First-principles data

Cu3Sn [P63/mmc], Al atom occupying a Cu lattice site (AlCu), 1 in 18 / SOGGA / near-Fermi-level density of states (DOS, window half-width ≈ 0.4 eV) 0.246 states/eV per atom